Calculated properties

With r²SCAN, we obtain for a self-supporting film (orientation (10-10), thickness 1.17 nm) of Pd-Al compound Pd<sub>2</sub>Al<sub>3</sub> in P-3m1 (10 atomic layers, Al-terminated on both sides, T = 300 K, transport along [1-210]) (remark: not checked against measurements) a width-normalized ballistic conductance of 6.64 G₀/nm, a specific ballistic conductance G<sub>b</sub>/A of 0.440 ×10¹⁵ S/m², a ratio of ballistic conductance per cross-sectional area to that of the bulk of 0.818 and a conductivity normalised by its bulk value at the same constant τ of 0.711.

With RPBE on rescaled r2SCAN geometries, we obtain for a free-standing 1.11 nm thick (001) film of NiSi in Pnma (16 atomic layers, both faces Si-terminated and cut 0.59 Å above the next Ni layer, with 5.9 Cl atoms/nm² adsorbed in an ordered layer on the top face, 300 K, current along [010]) (remark: not checked against measurements) a width-normalized ballistic conductance of 8.39 G₀/nm, a specific ballistic conductance G<sub>b</sub>/A of 0.574 ×10¹⁵ S/m², a ratio of ballistic conductance per cross-sectional area to that of the bulk of 1.02, a conductivity normalised by its bulk value at the same constant τ of 0.870 and a ballistic conductance relative to the clean film along the same crystal direction of 1.10.

Calculations on a self-supporting film (orientation (111), thickness 1.24 nm) of titanium silicide TiSi<sub>2</sub> in Fddd (axes labelled so that a is shortest and c longest, 20-layer slab, both surfaces Si-terminated, cut plane 0.28 Å above the next Si layer, 4.4 O atoms/nm² in an ordered overlayer on the upper surface, T = 300 K, transport along [10-1]) with PBEsol on rescaled r2SCAN geometries (remark: not checked against measurements; partly reconstructed from the ideal cut) yield a width-normalized ballistic conductance of 5.73 G₀/nm, a specific ballistic conductance G<sub>b</sub>/A of 0.359 ×10¹⁵ S/m², a ratio of ballistic conductance per cross-sectional area to that of the bulk of 0.614 and a conductivity normalised by its bulk value at the same constant τ of 0.315.

Calculations on a self-supporting film (orientation (110), thickness 0.49 nm) of Ni in Fm-3m (4-layer slab at 300 K, current in the [001] direction) with RPBE on rescaled PBEsol geometries (remark: not checked against measurements) yield a width-normalized ballistic conductance at ΔE<sub>F</sub> = -0.2 eV of 8.73 G₀/nm, a width-normalized ballistic conductance at ΔE<sub>F</sub> = -0.1 eV of 8.13 G₀/nm, a width-normalized ballistic conductance at ΔE<sub>F</sub> = +0.1 eV of 9.19 G₀/nm and a width-normalized ballistic conductance at ΔE<sub>F</sub> = +0.2 eV of 8.99 G₀/nm.

Calculations on a free-standing 1.12 nm thick (111) film of OsAl in Pm-3m (13 atomic layers, both faces Al-terminated, 300 K, current along [10-1]) with r²SCAN (remark: not checked against measurements) yield a width-normalized ballistic conductance of 11.4 G₀/nm, a specific ballistic conductance G<sub>b</sub>/A of 0.788 ×10¹⁵ S/m², a ratio of ballistic conductance per cross-sectional area to that of the bulk of 0.580 and a conductivity normalised by its bulk value at the same constant τ of 0.300.

Calculations on a free-standing 0.7 nm thick (0001) film of Ti in P63/mmc (3 atomic layers, 300 K, current along [1-100]) with RPBE on rescaled r2SCAN geometries (remark: not checked against measurements; functionals differ widely on its moments) yield a width-normalized ballistic conductance at ΔE<sub>F</sub> = -0.2 eV of 6.26 G₀/nm, a width-normalized ballistic conductance at ΔE<sub>F</sub> = -0.1 eV of 7.56 G₀/nm, a width-normalized ballistic conductance at ΔE<sub>F</sub> = +0.1 eV of 10.4 G₀/nm and a width-normalized ballistic conductance at ΔE<sub>F</sub> = +0.2 eV of 10.9 G₀/nm.

With r²SCAN, we obtain for a self-supporting film (orientation (100), thickness 1.67 nm) of Pt-Al compound PtAl<sub>2</sub> in Fm-3m (11 atomic layers, Al-terminated on both sides, T = 300 K, transport along [001]) (remark: not checked against measurements) a width-normalized ballistic conductance of 17.0 G₀/nm, a specific ballistic conductance G<sub>b</sub>/A of 0.788 ×10¹⁵ S/m², a ratio of ballistic conductance per cross-sectional area to that of the bulk of 0.855 and a conductivity normalised by its bulk value at the same constant τ of 0.784.

Calculations on a self-supporting film (orientation (110), thickness 1.46 nm) of osmium silicide OsSi in Pm-3m (7-layer slab at 300 K, current in the [001] direction) with PBEsol on rescaled r2SCAN geometries (remark: not checked against measurements) yield a width-normalized ballistic conductance of 11.7 G₀/nm, a specific ballistic conductance G<sub>b</sub>/A of 0.623 ×10¹⁵ S/m², a ratio of ballistic conductance per cross-sectional area to that of the bulk of 1.40 and a conductivity normalised by its bulk value at the same constant τ of 0.824.

With RPBE on rescaled r2SCAN geometries, we obtain for a self-supporting film (orientation (110), thickness 0.61 nm) of Mo-Al compound Mo<sub>3</sub>Al in Pm-3n (7 atomic layers thick, terminated on each side by Mo 0.87 Å above the next Al plane before relaxation, current in the [001] direction at 300 K) (remark: not checked against measurements; functionals differ widely on its moments) a width-normalized ballistic conductance at ΔE<sub>F</sub> = -0.2 eV of 5.42 G₀/nm, a width-normalized ballistic conductance at ΔE<sub>F</sub> = -0.1 eV of 6.87 G₀/nm, a width-normalized ballistic conductance at ΔE<sub>F</sub> = +0.1 eV of 8.21 G₀/nm and a width-normalized ballistic conductance at ΔE<sub>F</sub> = +0.2 eV of 7.19 G₀/nm.

Calculations on a self-supporting film (orientation (0001), thickness 0.72 nm) of tantalum nitride TaN in P-6m2 (5 atomic layers, Ta-terminated on both sides, ordered F adlayer of 6.7 atoms/nm² on the top surface, T = 300 K, transport along [11-20]) with r²SCAN (remark: not checked against measurements; magnetic here, unlike the bulk, perhaps spuriously; functionals differ widely on its moments; not relaxed again in its lowest spin state; another spin state competes) yield a width-normalized ballistic conductance of 4.08 G₀/nm, a specific ballistic conductance G<sub>b</sub>/A of 0.438 ×10¹⁵ S/m², a ratio of ballistic conductance per cross-sectional area to that of the bulk of 12.3, a conductivity normalised by its bulk value at the same constant τ of 11.3, a G↑/(G↑ + G↓) in the ballistic limit (↑ = majority spin) of 27 % and a ballistic conductance relative to the clean film along the same crystal direction of 0.669.

Calculations on a self-supporting film (orientation (110), thickness 1.12 nm) of W in Im-3m (5 atomic planes, ordered array of 7 Cl adatoms per nm² on the upper surface, at 300 K, current flow in the [1-1-1] direction) with PBEsol on rescaled r2SCAN geometries (remark: not checked against measurements; the adsorbed atoms are so close that they probably repel and overlap) yield a width-normalized ballistic conductance of 12.8 G₀/nm, a specific ballistic conductance G<sub>b</sub>/A of 0.890 ×10¹⁵ S/m², a ratio of ballistic conductance per cross-sectional area to that of the bulk of 0.933, a conductivity normalised by its bulk value at the same constant τ of 0.628 and a ballistic conductance relative to the clean film along the same crystal direction of 0.725.

Calculations on a self-supporting film (orientation (101), thickness 1.19 nm) of molybdenum silicide MoSi<sub>2</sub> in I4/mmm (12-atomic-layer slab, both surfaces Si-terminated, unrelaxed spacing of 0.99 Å to the subsurface Mo layer, ordered F adlayer (7.4 atoms/nm²) on the top surface, T = 300 K, transport along [1-1-1]) with PBEsol on rescaled r2SCAN geometries (remark: not checked against measurements) yield a width-normalized ballistic conductance at ΔE<sub>F</sub> = -0.2 eV of 3.53 G₀/nm, a width-normalized ballistic conductance at ΔE<sub>F</sub> = -0.1 eV of 3.63 G₀/nm, a width-normalized ballistic conductance at ΔE<sub>F</sub> = +0.1 eV of 3.42 G₀/nm and a width-normalized ballistic conductance at ΔE<sub>F</sub> = +0.2 eV of 2.84 G₀/nm.